| formula | space group | system | functional | result |
|---|---|---|---|---|
| orthorhombic ordered Hf0.25Ti0.75N | Cmmm | neutral hafnium-on-titanium antisite (Hf_{Ti}) (site 1 of 2), cell size N_atoms = 32 | GGA-PBEsol | mean outward displacement of first-shell atoms from the defect site 0.033 Å; maximum host-atom displacement Δr_max 0.039 Å |
| rhombohedral NiCo3Si4 | R3 | platinum substituting for nickel (Pt_{Ni}), site fraction 1/4 | r²SCAN | substitution energy E_sub 0.6 eV |